DFT results

SrCrTeO6 [P312] by r2SCAN meta-GGA -> electron mass (in the ab plane) 41 m_e, electron mass (along c) 26 m_e
Hf$_{3}$TaFe$_{8}$ [No. 160] by r2SCAN meta-GGA -> nearest neighbours (Fe–Fe) 2.45 Å, nearest neighbours (Hf–Fe) 2.86 Å, nearest neighbours (Ta–Fe) 2.88 Å
K$_{3}$TaS$_{4}$ [No. 62] by r2SCAN+rVV10 -> mean Bader charge (K) 0.83 e, mean Bader charge (Ta) 2.04 e, mean Bader charge (S) -1.14 e
CaIn$_{4}$Sn [No. 63] by r2SCAN meta-GGA -> volume 26 Å³/atom
NaPaOSe2 [Cmcm] by r2SCAN meta-GGA -> nearest neighbours (Pa–O) 2.13 Å, nearest neighbours (Na–Se) 2.85 Å
C$_{4}$H$_{4}$FN$_{3}$O [No. 14] by r2SCAN+rVV10 -> electron mass (at 2° from a) 2.1 m_e, electron mass (along b) 4.1 m_e, electron mass (at 2° from the normal to the ab plane) 13 m_e
K3CuO3 [P-1] by r2SCAN + spin-orbit coupling -> valence spin splitting 0.00 meV, valence spin splitting coefficient α 0.00 eV Å, conduction spin splitting 0.00 meV, conduction spin splitting coefficient α 0.00 eV Å
triclinic C13H12AgN3O3 [P-1, no. 2] by r2SCAN+rVV10 -> electron density of states mass 8.1 m_e, effective density of conduction states at 300 K 5.8e+20 per cm³, distance to the next conduction band 0.03 eV, hole mass 12 m_e, hole density of states mass 12 m_e, effective density of valence states at 300 K 1.1e+21 per cm³